Calculations on Ta3W2Mo (Cmmm) (+1% biaxial strain in the (100) plane) with PET-MAD-S 1.6 (machine-learned potential) yield a mean atomic volume of 17 Å3/atom.
With DFT-LDA, we obtain for NbTaC2 (#12) a formation energy per atom of -0.7 eV per atom.
With DFT-LDA, we obtain for ScAsO3 (#160) a calculated E_g (direct) of 4.382 eV.
With DFT (PBEsol), we obtain for Pd2Cu7La3 (#166) an elastic stiffness constant C33 of 167.1 GPa, an elastic stiffness constant C44 of 27.38 GPa, a Voigt-Reuss-Hill Poisson ratio ν_VRH of 0.356, a speed of sound (longitudinal, polycrystalline) of 4.125 km/s, a speed of sound (shear waves, polycrystal) of 1.948 km/s and a Debye temperature from elastic wave velocities of 254.7 K.
Calculations on HgNi2Sc3 (#123) with DFT (PBEsol) (remark: without LO-TO splitting) yield a highest phonon wavenumber at q = 0 (without LO–TO splitting) of 255 1/cm.
Calculations on Nb4Mo3Ni2 (P-3m1) (-0.75% uniaxial strain along [1-100]) with DFT (r2SCAN) yield a mean atomic volume of 16 Å3/atom.
Calculations on Sc2Mg3O6 (#160) with HSEsol yield a mean atomic volume of 12 Å3/atom.
Calculations on Ti4Mn2Ir4NiPtAl4 (I-42m) (on the lattice of Hf4Mn2Ir4NiPtAl4) with hybrid DFT (HSE06) yield a calculated band-gap energy of 0.0 eV.